{"compound": "monoclinic ZrO₂", "system": "Ti-Si pair (TiZr–SiZr), q = -1, S = 1/2, approximately C1 symmetry", "method": "DD-PBE0 on HSE06 geometries", "net spin magnetization summed over all O sites [electrons]": 0.08, "net spin magnetization summed over all Si sites [electrons]": 0.00, "net spin magnetization summed over all Ti sites [electrons]": 0.90, "net spin magnetization summed over all Zr sites [electrons]": 0.02}